- aqueous [Hg(C2H5NO2)(OH)(H2O)]⁺, seesaw, singlet, ligand bound by 1 amine N and 1 carboxyl O, protonated at carboxyl O; ligand, in any protonation state: glycinate: B3LYP-D4/C-PCM with 12 explicit outer waters avg. d(Hg–N_amine) 2.117 Å, mean coordination bond length ⟨Hg–O(carboxyl)⟩ 2.690 Å, mean Hg–O(hydroxido) bond length 2.027 Å, mean Hg–O(H2O) bond length 2.708 Å, n_HB donated to outer-shell waters 6, n_HB accepted from outer-shell waters 4